Calculated properties

With HSE06, we obtain for a defect pair of a nitrogen-on-oxygen substitution and a hydrogen interstitial defect (N<sub>O</sub>–H<sub>i</sub>) in monoclinic hafnium(IV) oxide (P2<sub>1</sub>/c) a binding energy (positive if they attract) (N_O(+1) + H_i(+1) → N_O–H_i(+2)) of 0.76 eV, a binding energy (positive if they attract) (N_O(-1) + H_i(+1) → N_O–H_i(0)) of 0.93 eV and a binding energy (positive if they attract) (N_O(-1) + H_i(-1) → N_O–H_i(-2)) of -0.11 eV.